PET-OMAD-S (machine-learned potential) predicts that a neutral vacant arsenic site in Sc5Pd2As (Fmmm) (32-atom cell, from the pure elements) has a formation energy of 4.1 eV.

r2SCAN+rVV10 gives MnNiSn (P63/mmc) a mean atomic volume of 15 Å³/atom.